We ran r2SCAN molecular dynamics on the recoil ejection of SiO from the surface of Si0.5Ge0.5(100)-(2×1), with one H on each dimer atom, then modified (added O: 0.8 per nm²) (kick along the outward normal to the group SiO as a whole with ligands that it shared with its neighbours, which has 3 Si-Ge and 1 O-Si bonds to the surface and whose Si lies 2.83 Å below the highest atom, 1.22 nm² cell at 0 K, one trajectory after a recoil of 10.31 eV) and found that its rise of the SiO (at 8.09 fs) is 0.53 Å, its rise of the SiO (at 16.82 fs) is 1.03 Å, its rise of the SiO (at 27.3 fs) is 1.52 Å, its rise of the SiO (at 40.8 fs) is 2.04 Å, its rise of the SiO (at 54.3 fs) is 2.51 Å and its rise of the SiO (at 70.8 fs) is 3.03 Å.